First-principles data

According to r²SCANh, Pb2Zn4SSe5 in Cm has a calculated smallest direct gap of 2.484 eV.
At the DFT (LDA) level, AgNbN2 in R-3m shows a calculated smallest direct gap of 0.726 eV.
According to DFT (LDA), BaSiO₃ in No. 221 (in the unit cell of SrSiO₃) has a calculated smallest direct gap of 2.704 eV.
At the DD-RSH-CAM level, CaLi₄As₂ in No. 12 (in the unit cell of CaLi₄P₂) shows a calculated smallest direct gap of 2.707 eV.